Within PBEsol, aluminum phosphide (P4$_{2}$/mnm) (-1.5% biaxial strain in the (100) plane) is found to have an energy relative to the unstrained structure of 2.892 meV per atom and an average in-plane stress (tensile positive) of -1.369 GPa.
γ-CuTi-type TiAg (+1.2% shear strain between [100] and [001]) was studied in MACE-MPA-0 (machine-learned potential), where its energy relative to the unstrained structure equals 0.430 meV per atom and its shearing stress equals 0.651 GPa.